formula, symmetry, case, theory, result
rhombohedral MoRu, #166, -, PBEsol, density of states within about 0.2 eV of the Fermi energy 1.006 states/eV per atom; average band velocity magnitude at E_F 5.739 10⁵ m/s
monoclinic Ba4FeNiO8, #7, under biaxial strain of +1.5% in the (001) plane, PBE, lattice parameter a 6.214 angstrom; lattice parameter b 7.824 angstrom; c 11.36 angstrom; mass per unit volume 5.423 g/cm^3; mean nearest-neighbour (NN) spacing 2.046 angstrom; d_min(Fe–first shell) 1.781 angstrom